Computed values

compound	theory	remark	result
tetragonal MoSi2(001) deposited on cubic MgAl2O4(110)	r2SCAN+rVV10 with HSE06 band edges	this method failed a lab check: a barrier's change between two metals on one substrate	Schottky barrier to the conduction band 2.96 eV; Schottky barrier to the valence band 4.31 eV
R-3m Sb(0001) on Pnma MoO3(100)	r2SCAN+rVV10 with HSE06 band edges	this method failed a lab check: a barrier's change between two metals on one substrate	Schottky barrier to the conduction band 0.292 eV; Schottky barrier to the valence band 2.91 eV
cubic LaB6(111) deposited on cubic Li2S(111)	r2SCAN+rVV10 with HSE06 band edges	this method failed a lab check: a barrier's change between two metals on one substrate	Schottky barrier to the conduction band 2.18 eV; Schottky barrier to the valence band 2.14 eV
bcc Ta(100) deposited on orthorhombic AlGaN2(010) [wurtzite (10-10)]	r2SCAN+rVV10 with HSE06 band edges	this method failed a lab check: a barrier's change between two metals on one substrate	Schottky barrier to the conduction band 1.43 eV; Schottky barrier to the valence band 2.96 eV
rutile IrO2(100) deposited on cubic Li2Te(111), coincidence cell 3	r2SCAN+rVV10 with HSE06 band edges	this method failed a lab check: a barrier's change between two metals on one substrate	Schottky barrier to the conduction band 2.18 eV; Schottky barrier to the valence band 0.742 eV
1L WSSe (Se side down) contacted by TiN(110)	r2SCAN+rVV10 with HSE06 band edges	this method failed a lab check: a barrier's change between two contacts, against spectra	Schottky barrier to the conduction band 0.483 eV; Schottky barrier to the valence band 1.45 eV
Ti(0001) deposited on Li2O(111)	r2SCAN+rVV10 with HSE06 band edges	-	Schottky barrier to the conduction band 3.49 eV
cubic FeCo(110) deposited on cubic SrTiO3(100), coincidence cell 2	r2SCAN+rVV10 with HSE06 band edges	this method failed a lab check: a barrier's change between two metals on one substrate	Schottky barrier to the conduction band 0.286 eV; Schottky barrier to the valence band 3.05 eV